Compound  Symmetry  System  Functional  Remark  Result
monoclinic HfO2  P21/c  In on Hf's site next to interstitial Cu, charge -1, spin 1/2, about C1 symmetry, nucleus: Hf with 7 O at 2.04 to 2.28 Å, 4.36 Å from the atom with the most spin  r2SCAN on HSE06 geometries  this charge is never the stable one  net spin on the atom (in its Voronoi cell) 0.020 electrons
near-interfacial V_O defect with one F atom added, a-HfO2 on a-Al2O3  -  in the amorphous Al2O3, 5.0 Å away from interface 1  HISS  one site in one model; shallow levels aren't counted  stable charge across the gap of amorphous HfO2 1 e